{"formula": "TbDyO2Cl2", "sg": "Pmma", "xc": "GGA-PBE", "crystal density [g cm⁻³]": 6.80, "energy relative to competing phases [meV/atom]": 38}
{"formula": "LiMnS2", "sg": "C2/m", "xc": "r²SCAN", "crystal density [g cm⁻³]": 3.18, "energy relative to competing phases [meV/atom]": -23, "E_coh per atom [eV per atom]": 3.84}